Computed values

| Formula | Case | Functional | Remark | Result |
|---|---|---|---|---|
| low-density amorphous InGaZnO4 (5.24 g/cm³) | In atom (bonded to 6 O; 3.51 Å from the defect) at interstitial H (charge +1; as a hydroxyl; nearest metals Ga at 2.3 Å, Zn at 2.6 Å, Zn at 2.8 Å, Ga at 3.3 Å and In at 3.5 Å) | DFT (r2SCAN) | such values missed their lab check, which had only other elements; a learned potential made the glass | ¹¹⁵In NQCC (C_Q) 237 MHz; η (EFG) 0.50 |
| SiO2 (amorphous, 4.1 surface OH per nm²) | intact adsorbed pyrrole, θ = 0.69 nm⁻² | r2SCAN on r2SCAN+rVV10 geometries | one small patch, and a learned potential made the glass; the surface is metastable, as it has a lower form | ΔVL on adsorption with respect to the adsorbate-free substrate 0.17 eV |